DFT results

* Sr2ZnN2 (I4/mmm): fully quasi-harmonic phonons in HSE06 (with r²SCAN's k-mesh correction) α_V/3 (300 K, full QHA, HSE06) 12.9 ×10⁻⁶ K⁻¹
* Zr3Tc2Al (P-3m1, no. 164): r2SCAN ΔE_f -0.49 eV/atom
* Ca2(Se2O5)(SeO3) (P-1, no. 2): r²SCAN+rVV10 ΔE_f -1.81 eV/atom
* K2AuI (P21/m, no. 11): r²SCAN+rVV10 net magnetic moment μ 0.00 Bohr magnetons per atom
* Tm5Te8 (C2/m), neutral Te vacancy: r²SCAN+rVV10 (remark: 4f moments left out) vacancy-induced Δμ_tot 0.00 μB
* K2TeO3 (P-3), (0001) surface: r2SCAN VBM depth below vacuum 4.23 eV
* HfTe3 (P21/m): rev-vdW-DF2 atomic volume 28.8 Å³/atom
* ZnInGaO4 (R3m, no. 160): r²SCAN+rVV10 mass density 6.45 g/cm³, decomposition energy (negative if stable) 24 meV per atom, cohesive energy E_c 4.61 eV/atom; vs measured: ZnInGaO4 (R-3m): density = 6.1 g/cm³ (single crystal, epitaxial film, X-ray reflectivity)
* Au6CdZn3 (P21/m, no. 11): r2SCAN surface energy γ of the lowest-energy face in its most stable termination 0.71 J/m2, electron work function for the energetically most favorable surface orientation and termination 4.55 eV
* Pd8Al2Sb (C2/m): r2SCAN shear modulus of elasticity 38 GPa, E-modulus 104 GPa
* (001) RbPt5Ge2 surface (P4/mmm, no. 123): r2SCAN surface energy 0.34 J/m2
* AgCuIn2Te2Se2 (C2, no. 5): r²SCAN+rVV10 bulk modulus B 53 GPa
* Rb2Pd(BrO3)6 (R-3, no. 148): HSE06 computed direct band gap 3.45 eV
* K2NiF4-type Ca2GeO4, cobalt atom occupying a germanium lattice site: the study of a defect (r²SCAN, against HSE06's band edges) defect formation energy E_f (E_F at midgap, most favorable chemical potentials) -0.69 eV
* Ti4TaAl3 (I4/mcm), (310) surface: r2SCAN surface energy 2.14 J/m2
* AgIn11(PF6)12 (P-3m1): r2SCAN mass density 3.64 g/cm³, decomposition energy (negative if stable) 43 meV per atom, cohesive energy E_c 3.99 eV/atom
* HoPt7 (Fm-3m, no. 225): r2SCAN ΔE_f -0.55 eV/atom
* CaAg2Te2 (P-3m1, no. 164): HSEsol net magnetic moment μ 0.00 Bohr magnetons per atom
* (105) Sr8Cu3In4N5 surface (Immm, no. 71): r2SCAN surface energy 0.70 J/m2
* Sr4Sn11ReO16 (P1, no. 1): HSE06 computed direct band gap 1.79 eV
* KPrMo2O8 (I-4, no. 82): the study of doping limits (r²SCAN, against HSE06's band edges) p-type Fermi-level pinning energy above the valence-band maximum 2.65 eV, E_C − E_F at the n-type doping limit 0.45 eV
* PrPdSn (Pnma, no. 62): r2SCAN (remark: 4f levels left out) computed energy gap 0.00 eV
* Sr2Bi2S5 (Pnma, no. 62): r²SCAN+rVV10 mass density 5.36 g/cm³, decomposition energy (negative if stable) 21 meV per atom, cohesive energy E_c 4.06 eV/atom
* Ge5Se4S (C2/m, no. 12): r2SCAN mass density 5.44 g/cm³, decomposition energy (negative if stable) 120 meV per atom, cohesive energy E_c 3.38 eV/atom